* GaCd2AgTe4 [I-42m, tetragonal], (1 1 0) face, terminated by Te over 2 Cd, from the bulk band edges: r²SCAN+rVV10 conduction band minimum below the vacuum level 4.40 eV
* Zr2FePdBi2 [I-42d], (001) surface, ending in Zr2Bi2 over FePd, from the bulk band edges: DFT-r2SCAN conduction band minimum below the vacuum level 3.07 eV
* TiGe2O6 [C2/c, monoclinic], (1 1 0) face, terminated by O over O and Ti, from the bulk band edges: DFT-r2SCAN conduction band minimum below the vacuum level 4.18 eV
* ordered Mg0.25Zn0.75S [Pm, monoclinic], (0 1 1) face, terminated by Zn2S2 over MgZnS2, from the bulk band edges: DFT-HSE06 conduction band minimum below the vacuum level 3.48 eV
* AlCl3 [C2/m, monoclinic], (0 0 1) face, terminated by 3 Cl over 2 Al, from the bulk band edges: r²SCAN+rVV10 conduction band minimum below the vacuum level 2.31 eV
* NiC6N2H4Br2 [Pmc2_1, orthorhombic], (0 1 0) face, terminated by H (out of HBr) over C (out of 3 C), H, H, 2 C (out of 3 C), Br (out of HBr) and CN, from the bulk band edges: r²SCAN+rVV10 conduction band minimum below the vacuum level 2.82 eV
* Bi2Pt4Ti3Sb2 [I-42m, tetragonal], (1 0 1) face, terminated by half a plane of Bi over Pt, from the bulk band edges: DFT-r2SCAN conduction band minimum below the vacuum level 3.80 eV
* Zn2SnGeN4 [I-4], (101) surface, ending in half a plane of Zn over N and Sn, from the bulk band edges: DFT-r2SCAN conduction band minimum below the vacuum level 4.41 eV